Simulation summary

Within PBEsol+SOC, Mg3Pt6CoNi2 in No. 12 (remark: doubtful: it includes the strain energy of another functional's geometry) is found to have an energy of mixing from MgPt2Ni and MgPt2Co in the Cmmm structure of 2.206 meV/atom.